## Zn₄GeO₆ [I-42d, No. 122]
HSE06 results
V/N: 12.7 Å³/atom

## Ga₂Hg₃Cu₂S₂Cl₆ [P-1, No. 2]
HSEsol results
V/N: 28.9 Å³/atom

## Al₄CuTaTiMg [Pmm2, No. 25]
r2SCAN results
V/N: 15.6 Å³/atom

## B2 CuLu
r2SCAN+rVV10 results
intermediate-to-maximum principal plasma frequency ratio: 1
solar absorptivity of a planar surface: 34 %
visible light transmission (VLT) at 10 nm film thickness: 55 %